DFT results

## HfNbAu (P4/nmm)
DFT (r2SCAN) results
N(E_F) with SOC: 0.78 per eV per atom

## SrCa2Al2Ge2 (Immm)
DFT (r2SCAN) results
elastic constant C44: 33.8 GPa
elastic constant C55: 37.9 GPa
elastic constant C66: 36.8 GPa